{"compound": "tetragonal CaMg2Si2", "space_group": "P4/mmm, tetragonal", "method": "r2SCAN", "shear modulus [GPa]": 42, "Young's modulus [GPa]": 102}
{"compound": "Zr2CTe", "space_group": "P63/mmc", "method": "r2SCAN+rVV10", "shear modulus [GPa]": 99, "Young's modulus [GPa]": 242}
{"compound": "Fe2Co3Al", "space_group": "P-3m1", "method": "r2SCAN", "shear modulus [GPa]": 123, "Young's modulus [GPa]": 308}
{"compound": "orthorhombic CuHg2Te3", "space_group": "Imm2, orthorhombic", "method": "r2SCAN+rVV10", "shear modulus [GPa]": 12, "Young's modulus [GPa]": 34}
{"compound": "triclinic Ba4BiAu7F32", "space_group": "P1, triclinic", "method": "r2SCAN", "shear modulus [GPa]": 8, "Young's modulus [GPa]": 22}
{"compound": "tetragonal Cs2CaF4", "space_group": "I4/mmm, tetragonal", "method": "r2SCAN", "shear modulus [GPa]": 17, "Young's modulus [GPa]": 43}
{"compound": "tetragonal Ba3Ge2O7", "space_group": "I4/mmm, tetragonal", "method": "r2SCAN", "shear modulus [GPa]": 65, "Young's modulus [GPa]": 166}
{"compound": "rock-salt barium oxide", "method": "PBEsol", "shear modulus [GPa]": 38, "Young's modulus [GPa]": 97, "lab value": "shear modulus = 36.7 GPa"}
{"compound": "orthorhombic TiRuO4", "space_group": "Cmmm, orthorhombic", "method": "r2SCAN", "shear modulus [GPa]": 110, "Young's modulus [GPa]": 288}
{"compound": "monoclinic BaMg2Si2O7", "space_group": "C2/c, monoclinic", "method": "r2SCAN", "shear modulus [GPa]": 43, "Young's modulus [GPa]": 106}
{"compound": "tetragonal VMo4Si3", "space_group": "I4/mcm, tetragonal", "method": "r2SCAN", "shear modulus [GPa]": 134, "Young's modulus [GPa]": 340}
{"compound": "monoclinic In7GaV8O28", "space_group": "C2, monoclinic", "method": "r2SCAN+U", "shear modulus [GPa]": 47, "Young's modulus [GPa]": 126}
{"compound": "FeB-type lanthanum monosilicide", "space_group": "Pnma, orthorhombic", "method": "r2SCAN+rVV10", "shear modulus [GPa]": 42, "Young's modulus [GPa]": 106}
{"compound": "orthorhombic Mg3N2 (magnesium nitride)", "space_group": "Pmma, orthorhombic", "method": "r2SCAN+rVV10", "shear modulus [GPa]": 69, "Young's modulus [GPa]": 173}
{"compound": "ZrNiZn4", "space_group": "Pmma", "method": "r2SCAN", "shear modulus [GPa]": 49, "Young's modulus [GPa]": 131}
{"compound": "tetragonal Er5Tl3", "space_group": "I4/mcm, tetragonal", "method": "r2SCAN+rVV10", "shear modulus [GPa]": 40, "Young's modulus [GPa]": 99}
{"compound": "CrB-type YGe", "space_group": "Cmcm, orthorhombic", "method": "r2SCAN", "shear modulus [GPa]": 60, "Young's modulus [GPa]": 145}
{"compound": "monoclinic SnMo5O8", "space_group": "P21/c, monoclinic", "method": "r2SCAN+U", "shear modulus [GPa]": 53, "Young's modulus [GPa]": 132}
{"compound": "monoclinic Hf2Ni3Cu4", "space_group": "C2/m, monoclinic", "method": "r2SCAN", "shear modulus [GPa]": 82, "Young's modulus [GPa]": 212}
{"compound": "Hf4ZrN5", "space_group": "R-3m", "method": "r2SCAN", "shear modulus [GPa]": 161, "Young's modulus [GPa]": 402}
{"compound": "L21 YAg2In", "method": "r2SCAN", "shear modulus [GPa]": 27, "Young's modulus [GPa]": 74}
{"compound": "Ag2CdSiTe2S2", "space_group": "C2", "method": "r2SCAN+rVV10", "shear modulus [GPa]": 15, "Young's modulus [GPa]": 40}
{"compound": "orthorhombic PrNiRh", "space_group": "Imma, orthorhombic", "method": "r2SCAN", "shear modulus [GPa]": 41, "Young's modulus [GPa]": 111}
{"compound": "tetragonal ZrVSi", "space_group": "P4/nmm, tetragonal", "method": "PBEsol", "shear modulus [GPa]": 57, "Young's modulus [GPa]": 152}
{"compound": "orthorhombic ScMg2Ni", "space_group": "Cmcm, orthorhombic", "method": "r2SCAN", "shear modulus [GPa]": 24, "Young's modulus [GPa]": 63}
{"compound": "ferberite (iron tungstate)", "space_group": "P2/c, monoclinic", "method": "r2SCAN", "shear modulus [GPa]": 44, "Young's modulus [GPa]": 121}
{"compound": "monoclinic TiSi2O6", "space_group": "C2/c, monoclinic", "method": "r2SCAN+rVV10", "shear modulus [GPa]": 73, "Young's modulus [GPa]": 181}
{"compound": "YBO3", "space_group": "Pnma", "method": "r2SCAN+rVV10", "shear modulus [GPa]": 55, "Young's modulus [GPa]": 144}
{"compound": "cubic barium calcium tungstate", "method": "r2SCAN+U", "shear modulus [GPa]": 71, "Young's modulus [GPa]": 179}
{"compound": "trigonal NiRh2Zn3", "space_group": "P-3m1, trigonal", "method": "r2SCAN+rVV10", "shear modulus [GPa]": 77, "Young's modulus [GPa]": 205}
{"compound": "Co2Si-type dinickel germanide", "method": "r2SCAN", "shear modulus [GPa]": 48, "Young's modulus [GPa]": 134}
{"compound": "monoclinic Nb2Te", "space_group": "C2/m, monoclinic", "method": "r2SCAN+D4", "shear modulus [GPa]": 26, "Young's modulus [GPa]": 66}